Calculated properties

Ca2Zn2SiGe [P-6m2] | r2SCAN | D(E) averaged from about 0.2 eV below to about 0.2 eV above E_F 0.199 states/eV per atom | Hill-averaged shear modulus G_H 47.06 GPa | E_Hill 111.5 GPa | elastic stiffness coefficient c11 162.9 GPa | elastic stiffness coefficient c12 29.79 GPa | elastic stiffness coefficient c13 28.77 GPa
Mg3HgO4 [Pmmm] | PBEsol | Hill-averaged shear modulus G_H 64.80 GPa | E_Hill 169.9 GPa | ν (Hill average) 0.311 | polycrystalline P-wave velocity 6.047 km/s | polycrystalline shear wave velocity 3.168 km/s | Debye temperature derived from elastic moduli 476.5 K
NaLi₂AcP₂ [P3̄m1], (0001) biaxial strain, ε = -4.5% | r2SCAN+D3(BJ) | wavenumber of the lowest-lying optical phonon at the Brillouin zone centre (negative if imaginary) 111.0 cm-1
In₂Te [C2/m], (001) biaxial strain, ε = -1.5% | r2SCAN (remark: without LO-TO splitting) | maximum zone-center phonon frequency (no LO-TO splitting) 120 cm-1